compound  symmetry  system  functional  remark  specific surface energy [J/m^2]
Nb₂O₈VW  Cmm2  (010) surface, 6.8 Å thick film  GGA-PBEsol  not the ground state; doubtful  1.0